crystal; space group; system; theory; remark; result
monoclinic ZrO2; P21/c, no. 14; yttrium substituting for zirconium next to carbon substituting for oxygen, charge 0, spin 1/2, on the O site with 3 Zr at a mean 2.09 Å, about C1 symmetry, nucleus: O with 1 C at 1.44 Å and 3 Zr at 2.24 to 2.26 Å, 1.44 Å from the atom with the most spin; HSE06 hybrid DFT; -; "isotropic hyperfine parameter a for ¹⁷O -9.43 MHz; uniaxial hyperfine constant b of the oxygen-17 nucleus (A∥ = a + 2b) -12.1 MHz; ¹⁷O NQCC -7.18 MHz; asymmetry parameter η 0.39; Voronoi atomic spin population ρ 0.074 electrons; s contribution to the site's PAW-sphere spin magnetisation 0.001 electrons"
HfO2; Pca21; Y on Hf's site next to interstitial H, charge -1, spin 1/2, about C1 symmetry, nucleus: O with 1 H at 1.53 Å, 2 Hf at 2.07 to 2.14 Å and 1 Y at 2.19 Å, 1.53 Å from the atom with the most spin; DD-PBE0 on HSE06 geometries; "this charge is never the stable one; the electron may be partly the host's own"; "isotropic hyperfine parameter a for ¹⁷O -124 MHz; uniaxial hyperfine constant b of the oxygen-17 nucleus (A∥ = a + 2b) -43.9 MHz; ¹⁷O NQCC -3.95 MHz; Voronoi atomic spin population ρ 0.267 electrons"
α-Al2O3; -; magnesium substituting for aluminum next to fluorine substituting for oxygen, charge +1, spin 1/2, about C1 symmetry, nucleus: O with 4 Al at 1.87 to 2.03 Å, 2.49 Å from the atom with the most spin; DD-PBE0 on HSE06 geometries; HSE06, which gave the structure, may spread the hole too far; "isotropic hyperfine parameter a for ¹⁷O -17.9 MHz; uniaxial hyperfine constant b of the oxygen-17 nucleus (A∥ = a + 2b) -21.7 MHz; ¹⁷O NQCC -0.99 MHz; Voronoi atomic spin population ρ 0.122 electrons"
beta-Ga2O3; C2/m, no. 12; arsenic substituting for gallium, charge +1, spin 1/2, on the Ga site with 4 O at a mean 1.84 Å, about Cs symmetry, nucleus: O with 1 As at 1.77 Å and 2 Ga at 1.90 to 2.11 Å, 1.77 Å from the atom with the most spin, mean of 2 alike; DD-PBE0 on HSE06 geometries; this charge is never the stable one; "isotropic hyperfine parameter a for ¹⁷O -51.6 MHz; uniaxial hyperfine constant b of the oxygen-17 nucleus (A∥ = a + 2b) -9.97 MHz; ¹⁷O NQCC 7.89 MHz; Voronoi atomic spin population ρ 0.055 electrons"
HfZrO4; Pc, no. 7; magnesium substituting for hafnium next to fluorine substituting for oxygen, polar orthorhombic phase, Hf and Zr in alternate (001) planes, charge 0, spin 1/2, on the O site with 1 Hf and 2 Zr at a mean 2.11 Å, about C1 symmetry, nucleus: O with 1 Mg at 2.10 Å, 1 Hf at 2.26 Å and 1 Zr at 2.27 Å, with the most spin; DD-PBE0 on HSE06 geometries; this charge is never the stable one; "isotropic hyperfine parameter a for ¹⁷O -42.7 MHz; uniaxial hyperfine constant b of the oxygen-17 nucleus (A∥ = a + 2b) -123 MHz; ¹⁷O NQCC -14.1 MHz; Voronoi atomic spin population ρ 0.825 electrons"
α-quartz SiO2; P3221; Ge on Si's site next to interstitial K, charge 0, spin 1/2, about C1 symmetry, nucleus: O with 1 Si at 1.59 Å, 1 Ge at 1.90 Å and 1 K at 2.56 Å, 1.9 Å from the atom with the most spin; HSE06 hybrid DFT; this charge is never the stable one; "isotropic hyperfine parameter a for ¹⁷O -150 MHz; uniaxial hyperfine constant b of the oxygen-17 nucleus (A∥ = a + 2b) -25.9 MHz; ¹⁷O NQCC -4.37 MHz; asymmetry parameter η 0.85; Voronoi atomic spin population ρ 0.166 electrons; s contribution to the site's PAW-sphere spin magnetisation 0.017 electrons"
MgO; -; technetium substituting for magnesium, charge +3, spin 1, about D4h symmetry, nucleus: O with 6 Mg at 2.08 to 2.14 Å, 3.6 Å from the atom with the most spin, mean of 8 alike; r2SCAN on HSE06 geometries; in a test radical the isotropic part was over 25% off the all-electron value; "isotropic hyperfine parameter a for ¹⁷O -0.26 MHz; uniaxial hyperfine constant b of the oxygen-17 nucleus (A∥ = a + 2b) 0.25 MHz"
ZrSiO4; I41/amd; Y on Zr's site next to Y on Zr's site, charge -1, spin 1/2, about Cs symmetry, nucleus: O with 1 Si at 1.60 Å and 2 Zr at 2.15 to 2.30 Å, 2.65 Å from the atom with the most spin, mean of 2 alike; DD-PBE0 on HSE06 geometries; -; "isotropic hyperfine parameter a for ¹⁷O -2.71 MHz; uniaxial hyperfine constant b of the oxygen-17 nucleus (A∥ = a + 2b) -8.44 MHz; Voronoi atomic spin population ρ 0.046 electrons"
rutile SnO2; P42/mnm; Ga on Sn's site next to Ga on Sn's site, charge -1, spin 1/2, about Cs symmetry, nucleus: O with 2 Ga at 2.17 Å and 1 Sn at 2.18 Å, with the most spin; HSE06 hybrid DFT; -; "isotropic hyperfine parameter a for ¹⁷O -51.6 MHz; uniaxial hyperfine constant b of the oxygen-17 nucleus (A∥ = a + 2b) -134 MHz; ¹⁷O NQCC -13.8 MHz; asymmetry parameter η 0.13; Voronoi atomic spin population ρ 0.927 electrons; s contribution to the site's PAW-sphere spin magnetisation 0.013 electrons"
zircon-type HfSiO4; -; titanium substituting for hafnium next to phosphorus substituting for silicon, charge -2, spin 1/2, about C1 symmetry, nucleus: O with 1 P at 1.57 Å, 1 Hf at 2.10 Å and 1 Ti at 2.55 Å, 2.55 Å from the atom with the most spin; DD-PBE0 on HSE06 geometries; -; "isotropic hyperfine parameter a for ¹⁷O -5.71 MHz; uniaxial hyperfine constant b of the oxygen-17 nucleus (A∥ = a + 2b) -0.77 MHz; ¹⁷O NQCC -5.51 MHz; Voronoi atomic spin population ρ 0.005 electrons"
hexagonal La2O3; P-3m1, no. 164; silicon substituting for lanthanum next to germanium substituting for lanthanum, charge +1, spin 1/2, about C1 symmetry, nucleus: O with 1 Si at 1.67 Å and 2 La at 2.42 to 2.43 Å, 2.77 Å from the atom with the most spin; r2SCAN on HSE06 geometries; "this charge is never the stable one; in a test radical the isotropic part was over 25% off the all-electron value"; "isotropic hyperfine parameter a for ¹⁷O -41.1 MHz; uniaxial hyperfine constant b of the oxygen-17 nucleus (A∥ = a + 2b) -6.58 MHz"
argutite (GeO2); -; nitrogen substituting for oxygen next to nitrogen substituting for oxygen, charge -1, spin 1/2, about C1 symmetry, nucleus: O with 3 Ge at 1.86 to 2.00 Å, 2.68 Å from the atom with the most spin; r2SCAN on HSE06 geometries; in a test radical the isotropic part was over 25% off the all-electron value; "isotropic hyperfine parameter a for ¹⁷O -3.18 MHz; uniaxial hyperfine constant b of the oxygen-17 nucleus (A∥ = a + 2b) -2.86 MHz"
antiferrodistortive SrTiO3; -; osmium substituting for titanium, charge 0, spin 1, about C1 symmetry, nucleus: O with 1 Os at 1.94 Å, 1 Ti at 2.00 Å and 3 Sr at 2.68 to 2.78 Å, 1.94 Å from the atom with the most spin; r2SCAN on HSE06 geometries; "some of the distortion may be the host's own; in a test radical the isotropic part was over 25% off the all-electron value"; "isotropic hyperfine parameter a for ¹⁷O -9.25 MHz; uniaxial hyperfine constant b of the oxygen-17 nucleus (A∥ = a + 2b) 5.79 MHz"
bixbyite Y2O3; -; nitrogen substituting for oxygen next to calcium substituting for yttrium, charge -1, spin 1/2, on the Y site with 6 O at a mean 2.28 Å, about C1 symmetry, nucleus: O with 3 Y at 2.21 to 2.27 Å and 1 Ca at 2.38 Å, 3.05 Å from the atom with the most spin; HSE06 hybrid DFT; -; "isotropic hyperfine parameter a for ¹⁷O -3.90 MHz; uniaxial hyperfine constant b of the oxygen-17 nucleus (A∥ = a + 2b) -2.76 MHz; ¹⁷O NQCC -1.14 MHz; asymmetry parameter η 0.58; Voronoi atomic spin population ρ 0.015 electrons; s contribution to the site's PAW-sphere spin magnetisation 0.001 electrons"